- Fe<sub>2</sub>MnPd<sub>5</sub>Pt<sub>2</sub> (No. 99), -1.6% biaxial strain in the (001) plane: GGA-PBEsol lattice strain perpendicular to the (001) planes 1.953 %
- Al<sub>4</sub>Ni<sub>5</sub>W (No. 123), -1.5% biaxial strain in the (001) plane: r²SCAN lattice strain perpendicular to the (001) planes 2.083 %
- MoPd<sub>8</sub> (No. 139), -1.5% biaxial strain in the (001) plane: r²SCAN lattice strain perpendicular to the (001) planes 1.992 %
- tetragonal AuBr<sub>3</sub>Cs perovskite (No. 139), -2.4% biaxial strain in the (001) plane: r²SCAN lattice strain perpendicular to the (001) planes 0.784 %
- AgIn<sub>2</sub>MnTe<sub>4</sub> (No. 121), -1.5% biaxial strain in the (001) plane: GGA-PBEsol lattice strain perpendicular to the (001) planes 2.259 %
- BaK<sub>2</sub>O<sub>4</sub>Pt (No. 119), +1% biaxial strain in the (001) plane: r²SCAN lattice strain perpendicular to the (001) planes -0.680 %
- CaCuFeGe2 (I-4m2), -1.2% biaxial strain in the (001) plane: GGA-PBEsol (remark: not the ground state) lattice strain perpendicular to the (001) planes 1.290 %
- TiAl3-type Pt<sub>3</sub>V, -1.2% biaxial strain in the (001) plane: GGA-PBEsol lattice strain perpendicular to the (001) planes 1.355 %